Computed values

Task: estimate the rev-vdW-DF2 result for SiCl2I adsorbed on Si-terminated CoSi2(111).
Answer: shortest Si–Co bond length between adsorbate and surface 2.28 Å, Cl-Si bond length of the adsorbed species 2.10 Å and Si-I bond length of the adsorbed species 2.53 Å

Q: What does rev-vdW-DF2 give for Co/Si-terminated CoSi(100) with adsorbed Si$_2$?
A: The shortest Si–Co bond length between adsorbate and surface is 2.37 Å, the shortest bond from adsorbate Si to surface Si is 2.40 Å and the Si–Si bond length in the adsorbate is 2.51 Å.

Q: What does r2SCAN+rVV10 give for Si$_2$H$_6$ on unpassivated, bare Co(0001) (molecular adsorption, coverage 1.19 nm⁻²) (remark: partly dissociated, with a bond stretched by over 18%; at best metastable, as a reacted form is lower in r2SCAN+rVV10)?
A: The shortest bond from adsorbate Si to surface Co is 2.23 Å, the shortest bond from adsorbate H to surface Co is 1.60 Å, the largest change in Si-Si bond length on adsorption is 0.590 Å and the largest Si-H bond length change, adsorbed minus free molecule is 0.263 Å.